| Compound | Space group | Method | Mass per unit volume [g/cm3] | Energy relative to competing phases [meV/atom] | Cohesive energy [eV per atom] | N(EF) [per eV per atom] |
|---|---|---|---|---|---|---|
| Sc4SiS2 | Cmcm | DFT (r2SCAN) | 3.35 | 35 | 5.30 | 0.66 |